trigonal Mg3Sb2, (0001) biaxial strain, ε∥ = -1.5%
functional: SCAN
theoretical widest DOS gap near the Fermi level EF: 0.440 eV
theoretical energy of the lowest unoccupied state relative to the highest occupied state: 0.440 eV
experiment: unstrained Mg3Sb2 (P-3m1): band gap = 0.82 eV (0 K)